Calculated properties

At the r2SCAN molecular dynamics level, one impact of a neutral 50 eV Ar atom on α-quartz SiO2(0001) bearing 9.7 nm⁻² geminal silanols, OH-to-Cl exchanged at 6.3 nm⁻² (0° incidence, aim 0.1 Å from the highest Si atom, line of flight 1.97 Å from Cl at +2.7 Å and 1.32 Å from H at +1.7 Å relative to the top, T_slab = 0 K) (remark: the total energy wasn't well conserved; one trajectory, not a mean) shows a maximum recoil energy of any Si target atom of 8.26 eV, a maximum recoil energy of any O target atom of 6.20 eV, a maximum recoil energy of any Cl target atom of 22.07 eV and a maximum recoil energy of any H target atom of 0.63 eV.